Calculations on PtPdSi2 (Pmc2_1) (+2.4% equibiaxial strain in (010)) with DFT (PBE) yield a maximum first-shell Pd–neighbour separation r_max of 2.947 Å and an out-of-plane strain ε⊥ for the (010) orientation of -2.304 %.
Calculations on IrPt2PdSi4 (Pm) (+1% equibiaxial strain in (001)) with r2SCAN meta-GGA yield a maximum first-shell Pd–neighbour separation r_max of 2.935 Å and an out-of-plane strain ε⊥ for the (001) orientation of -0.863 %.
With DFT (PBEsol), we obtain for MnPd2 (Pnma) (uniaxial strain ε = +0.5% along [001]) a maximum first-shell Pd–neighbour separation r_max of 2.780 Å and a mean transverse strain ε_trans of -0.149 %.
With DFT-LDA, we obtain for Rb2PdTe2 (Immm) (+1.5% equibiaxial strain in (001)) a maximum first-shell Pd–neighbour separation r_max of 2.624 Å and an out-of-plane strain ε⊥ for the (001) orientation of -0.974 %.